First-principles data

According to PBEsol, AlHf4N4 [I4/m, No. 87] (at a pressure of 8 GPa) has a lowest optical phonon frequency at Γ (imaginary shown as negative) of 137.8 1/cm.
According to PBEsol, S3Se3Sr2 [P1, No. 1] has an E_f of -1.0 eV per atom.
According to r2SCAN, PPbSr [P4/nmm, No. 129] (at a pressure of 1.5 GPa) has a V/N of 29 Å³ per atom.
According to PBEsol, In3Mg [Pm-3m, No. 221] has an electron-phonon coupling constant λ of 0.526 and an average distance an electron travels between collisions at 300 K of 12.84 nm.
According to r2SCAN, Al7As3P2Sb2 [R3m, No. 160] (+1.5% isotropic strain within the (10-10) plane) (remark: without LO-TO splitting) has an ω_max(Γ) of 437 1/cm.
At the r2SCAN level, CoPdNi4 [P2/m] (remark: doubtful: the cells may be in different spin or electronic states, so their differences needn't come from the stated change) shows a magnetization M of 0.9 μ_B/atom.
At the HSE06 level, Ba3O6W [C2/m, No. 12] shows a calculated bandgap of 4.0 eV.
According to vdW-DF2, Ba2O [P4/nmm] has a V/N of 42 Å³ per atom.
According to r2SCAN, ErKPo2 [P6_3/mmc, No. 194] has a V/N of 38 Å³ per atom.
According to N12, HfPd2 [I4/mmm, No. 139] (remark: without LO-TO splitting) has an ω_max(Γ) of 186 1/cm.
According to HSE06, Ni6InSb [P-6m2] has an average DOS within approximately ±0.4 eV of the Fermi level of 0.423 states/eV per atom, a G_Hill of 68.80 GPa, a polycrystalline Young's modulus (Hill) of 183.1 GPa, a maximum phonon frequency at Γ (simulation cell) of 260.9 1/cm, an energy relative to the composition-weighted average of Ni3In and Ni3Sb in their P63/mmc forms of 31.23 meV/atom and a VRH Poisson's ratio of 0.330.
According to PBEsol, Cs2H4KRb [Cmmm, No. 65] has a G_Hill of 8.21 GPa, a polycrystalline Young's modulus (Hill) of 19.89 GPa, a maximum phonon frequency at Γ (simulation cell) of 776.5 1/cm, an energy relative to the composition-weighted average of Rb3KH4 and Cs3KH4 in their Cmmm forms of 12.18 meV/atom, a VRH Poisson's ratio of 0.211 and a longitudinal wave velocity of the polycrystalline aggregate of 2.760 km s⁻¹.
At the evGW0@r²SCAN level, PbSeSnTe [P6_3mc, No. 186] shows a calculated smallest valence-to-conduction band gap at the same k-point of 1.250 eV.
According to SCAN+rVV10, ScSiTe3 [P-31m, No. 162] has a hole conductivity effective mass (directional harmonic mean) of 0.301 m_e.
According to MS-B86bl, S2Se4Sn2W [P3m1, No. 156] has a calculated bandgap of 0.0 eV.
At the PBEsol level, CdZn5O6 [P3m1] shows a calculated bandgap of 0.2 eV.